orthorhombic Eu2Pd3 [Immm, #71]
functional: DFT-PBEsol
DOS near EF (about ±0.2 eV): 4.016 states/eV per atom
spin polarization around the Fermi energy: 93.22 %
Hill shear modulus: 27.31 GPa
modulus of elasticity (Hill average): 74.05 GPa
maximum local spin moment: 6.717 μ_B
VRH Poisson's ratio: 0.356

orthorhombic Nb2VB4 [Immm, #71]
functional: SOGGA
DOS near EF (about ±0.2 eV): 0.365 states/eV per atom

tetragonal CoPt2Pd [P4/mmm, #123]
functional: r2SCAN+rVV10
DOS near EF (about ±0.2 eV): 0.804 states/eV per atom
mean Fermi velocity ⟨vF⟩: 4.924 10⁵ m/s
spin polarization around the Fermi energy: -45.71 %
maximum local spin moment: 2.239 μ_B

orthorhombic Pt2CuGa [Cmmm, #65]
functional: DFT-PBEsol
DOS near EF (about ±0.2 eV): 0.306 states/eV per atom
mean Fermi velocity ⟨vF⟩: 7.562 10⁵ m/s
Hill shear modulus: 71.60 GPa
modulus of elasticity (Hill average): 193.6 GPa
directionally averaged bare plasma frequency: 6.081 eV
directionally averaged resistivity–mean free path product: 10.71 10⁻¹⁶ Ω m²